{"compound": "tetragonal WMoBa₂O₈", "space_group": "I4̄", "method": "LAK", "remark": "doubtful: it includes the strain energy of another functional's geometry", "BaMoO₄–BaWO₄ mixing energy (I41/a endmembers as reference) [meV per atom]": 0.138}